Q: What does HSE06 hybrid DFT give for amorphous Si52Sr30Y18 oxide (remark: a learned potential made the glass)?
A: The calculated energy gap including band tails is 5.60 eV.